{"formula": "HCOOH adsorbed on Mo(110) precovered with 1.1 PhMe per nm²", "case": "1.75 nm² cell", "xc": "r2SCAN+rVV10//rev-vdW-DF2", "remark": "the same calculation in rev-vdW-DF2 missed its lab check on clean surfaces; the clean surface's cell may differ in width", "change in adsorption energy from the clean surface (positive if weaker) [eV]": 0.00}
{"formula": "CH3CH2I adsorbed on the (0001) surface of ruthenium precovered with 1.3 hfac per nm²", "case": "1.59 nm² cell, hfac: hexafluoroacetylacetonate", "xc": "optB88-vdW//rev-vdW-DF2", "remark": "the same calculation in rev-vdW-DF2 missed its lab check on clean surfaces; the clean surface's cell may differ in width", "change in adsorption energy from the clean surface (positive if weaker) [eV]": -0.36}